TiMo3N4 [P63/mmc] | rVV10 | density of states within about 0.4 eV of the Fermi energy: 0.458 states/eV per atom
V4AlS8 [F-43m], Se substituting for S (4-fold site), 1 in 16 | r2SCAN+D3(BJ) | density of states within about 0.4 eV of the Fermi energy: 0.249 states/eV per atom | spin polarisation near the Fermi level: -50.29 % | total spin moment per cell: 10 Bohr magnetons | maximum local spin moment: 1.312 Bohr magnetons
SnVMo$_{2}$S$_{8}$ [#156], Sb-for-Mo substitution (Sb$_{Mo}$) (site 1 of 2), 1 in 6 | rVV10 | density of states within about 0.4 eV of the Fermi energy: 0.316 states/eV per atom | spin polarisation near the Fermi level: -13.90 % | total spin moment per cell: 2.667 Bohr magnetons | maximum local spin moment: 0.875 Bohr magnetons
Pt$_{3}$FeY$_{2}$Si$_{4}$ [#21], In-for-Si substitution (In$_{Si}$) (site 1 of 3), 1 in 12 | MS-PBEl (remark: doubtful: the average over energy may be far from the value at the Fermi level itself, and can even change the other way) | density of states within about 0.4 eV of the Fermi energy: 0.394 states/eV per atom
blue gold (In$_{2}$Au), Mn-for-Au substitution (Mn$_{Au}$), 1 in 8 | r2SCAN (remark: doubtful: a missing or small moment may come from starting with too little spin, or none) | density of states within about 0.4 eV of the Fermi energy: 0.445 states/eV per atom
Heusler AlAu$_{2}$Sc, neutral vacant Al site (Va$_{Al}$), 32-atom cell | HSE06 | density of states within about 0.4 eV of the Fermi energy: 0.372 states/eV per atom
AgInBi [F-43m], neutral Ag-on-In antisite, 24-atom cell | MS-B86bl (remark: doubtful) | density of states within about 0.4 eV of the Fermi energy: 0.486 states/eV per atom
Co2NiAgAl4 [Cmmm], neutral Ag-on-Al antisite, 32-atom cell | r2SCAN | density of states within about 0.4 eV of the Fermi energy: 0.434 states/eV per atom
Sn3PtS5Te3 [Cm], Bi substituting for Sn (site 1 of 3), 1 in 6 | optB88-vdW | density of states within about 0.4 eV of the Fermi energy: 0.316 states/eV per atom
Zn$_{7}$Ru$_{9}$Sb$_{8}$ [#225], In-for-Zn substitution (In$_{Zn}$) (8-fold site), 1 in 7 | OFR2 | density of states within about 0.4 eV of the Fermi energy: 0.506 states/eV per atom
Zr6InAl [P4/mmm], Pb substituting for In, 1 in 4 | PBEsol | density of states within about 0.4 eV of the Fermi energy: 0.939 states/eV per atom
Sc2VIr5B2 [P4/mbm], C substituting for B, 1 in 8 | PBEsol | density of states within about 0.4 eV of the Fermi energy: 0.524 states/eV per atom | spin polarisation near the Fermi level: 14.47 % | maximum local spin moment: 0.453 Bohr magnetons
Ti$_{3}$MgN [#166] | r2SCAN | density of states within about 0.4 eV of the Fermi energy: 0.707 states/eV per atom
Co5Pd2Ni [R3m], Al substituting for Co (site 2 of 5), 20% Al | r2SCAN | density of states within about 0.4 eV of the Fermi energy: 0.887 states/eV per atom | spin polarisation near the Fermi level: -63.93 % | total spin moment per cell: 8.295 Bohr magnetons | maximum local spin moment: 1.994 Bohr magnetons
CoNa₂S₂ [Ibam], arsenic at the sulfur position, 1 out of 12 | PBEsol | density of states within about 0.4 eV of the Fermi energy: 0.625 states/eV per atom | spin polarisation near the Fermi level: -30.88 % | total spin moment per cell: 12.38 Bohr magnetons | maximum local spin moment: 2.058 Bohr magnetons
Al$_{9}$MoNbTa [#42], Ge-for-Al substitution (Ge$_{Al}$) (next to 8 Al, 2 Nb and 2 Ta), 1 in 27 | PBEsol | density of states within about 0.4 eV of the Fermi energy: 0.381 states/eV per atom
Al$_{2}$CuNi$_{2}$Ti [#38] | HLE17 | density of states within about 0.4 eV of the Fermi energy: 0.739 states/eV per atom
Zn$_{3}$Y$_{6}$Si$_{2}$Ge [#12] | vdW-DF3-opt1 | density of states within about 0.4 eV of the Fermi energy: 0.526 states/eV per atom | enthalpy of mixing ΔH$_{mix}$ from the P4/mmm end members Y$_{2}$ZnSi and Y$_{2}$ZnGe: 0.096 meV/atom
D022 NbAl₃ [No. 139], bismuth dopant on an aluminum site (site 1 of 2), 1 out of 27 | PBEsol | density of states within about 0.4 eV of the Fermi energy: 0.257 states/eV per atom
InPt$_{2}$ScSr [#119], Cd-for-In substitution (Cd$_{In}$), 1 in 5 | HSE12s | density of states within about 0.4 eV of the Fermi energy: 0.498 states/eV per atom
SnW$_{2}$TaS$_{8}$, P-for-S substitution (P$_{S}$) (next to 3 W) in a sheet, 1 in 32 | HSE06 | density of states within about 0.4 eV of the Fermi energy: 0.190 states/eV per atom
Bi$_{2}$Sc$_{5}$Sb$_{2}$Te [#12] | PBEsol | density of states within about 0.4 eV of the Fermi energy: 0.336 states/eV per atom | enthalpy of mixing ΔH$_{mix}$ from the I4/m end members Sc$_{5}$Bi$_{4}$Te and Sc$_{5}$Sb$_{4}$Te: 1.234 meV/atom
TiZrN [#59], Hf-for-Zr substitution (Hf$_{Zr}$), 12.5% Hf | HSE06 | density of states within about 0.4 eV of the Fermi energy: 0.500 states/eV per atom
rock-salt plutonium monotelluride, Y-for-Pu substitution (Y$_{Pu}$), 1 in 16 | PBEsol | density of states within about 0.4 eV of the Fermi energy: 3.243 states/eV per atom | spin polarisation near the Fermi level: 91.97 % | total spin moment per cell: 87.58 Bohr magnetons | maximum local spin moment: 5.250 Bohr magnetons
Ni$_{6}$PdFe [#187] | r2SCAN | density of states within about 0.4 eV of the Fermi energy: 1.031 states/eV per atom | spin polarisation near the Fermi level: -71.03 % | maximum local spin moment: 3.236 Bohr magnetons
CoTeS2 [R-3m], neutral Co vacancy, 28-atom cell | r2SCAN | density of states within about 0.4 eV of the Fermi energy: 0.380 states/eV per atom
Zn$_{6}$AgTi [#123], Li-for-Zn substitution (Li$_{Zn}$) (next to 2 Ag, 2 Ti and 8 Zn), 1 in 24 | HSE06 | density of states within about 0.4 eV of the Fermi energy: 0.292 states/eV per atom
filled skutterudite Ru$_{4}$NdSb$_{12}$, Pd-for-Ru substitution (Pd$_{Ru}$), 12.5% Pd | rMS-RPBEl | density of states within about 0.4 eV of the Fermi energy: 0.364 states/eV per atom | spin polarisation near the Fermi level: 77.26 % | total spin moment per cell: 6.075 Bohr magnetons | maximum local spin moment: 2.958 Bohr magnetons
Mo$_{4}$HfSc [#216], Ta-for-Mo substitution (Ta$_{Mo}$), 1 in 16 | BEEF-vdW | density of states within about 0.4 eV of the Fermi energy: 0.905 states/eV per atom
Cu$_{3}$Ag$_{7}$ [#166], neutral vacant Cu site (Va$_{Cu}$) (6-fold site), 40-atom cell | r2SCAN | density of states within about 0.4 eV of the Fermi energy: 0.269 states/eV per atom
Al$_{3}$Ga$_{2}$RuSc$_{3}$ [#157] | HISS | density of states within about 0.4 eV of the Fermi energy: 0.377 states/eV per atom
gamma-Nb$_{4}$N$_{3}$, Ta-for-Nb substitution (Ta$_{Nb}$) (5-fold site), 1 in 20 | r2SCAN | density of states within about 0.4 eV of the Fermi energy: 0.374 states/eV per atom